Simulation summary

monoclinic Fe5O3F7 (C2, no. 5) was studied in r2SCAN+U, where its mean Bader basin volume (Fe) equals 8.5 Å³, its mean Bader basin volume (O) equals 13.7 Å³ and its mean Bader basin volume (F) equals 12.6 Å³.
orthorhombic PrScO3 was studied in r²SCAN, where its mean Bader basin volume (Pr) equals 17.0 Å³, its mean Bader basin volume (Sc) equals 8.1 Å³ and its mean Bader basin volume (O) equals 13.6 Å³.
Ti3P-type Nb3Si (P42/n) was studied in r²SCAN, where its mean Bader basin volume (Nb) equals 16.6 Å³ and its mean Bader basin volume (Si) equals 18.3 Å³.
Within r²SCAN, Fe2CuGa (I4/mmm) is found to have a mean Bader basin volume (Fe) of 11.7 Å³, a mean Bader basin volume (Cu) of 12.3 Å³ and a mean Bader basin volume (Ga) of 13.0 Å³.
orthorhombic Ca2RuO4 (Cmce, no. 64) was studied in r²SCAN, where its mean Bader basin volume (Ca) equals 11.9 Å³, its mean Bader basin volume (Ru) equals 10.3 Å³ and its mean Bader basin volume (O) equals 13.2 Å³.
Within r²SCAN, BaSr7Ca4 (Cm) is found to have a mean Bader basin volume (Ba) of 54.7 Å³, a mean Bader basin volume (Sr) of 45.5 Å³ and a mean Bader basin volume (Ca) of 64.8 Å³.
Within r²SCAN, tetragonal BaMg2In2 (I4/mmm, no. 139) is found to have a mean Bader basin volume (Ba) of 30.7 Å³, a mean Bader basin volume (Mg) of 10.7 Å³ and a mean Bader basin volume (In) of 48.7 Å³.
Within r²SCAN, trigonal AlSiO3 (P-31m, no. 162) is found to have a mean Bader basin volume (Al) of 3.1 Å³, a mean Bader basin volume (Si) of 7.5 Å³ and a mean Bader basin volume (O) of 14.3 Å³.